1. 4H-SiC, doped with 10^19.2 cm⁻³ Al, grown at 1600 °C with anion share 1: r²SCAN log10 of the hole concentration in cm⁻³ 18.44, acceptor ionisation energy 0.160 eV, decimal logarithm of the compensation charge density in cm⁻³ 12.71, log10 of the solubility limit in cm⁻³ 20.07, dopant supersaturation -0.621 eV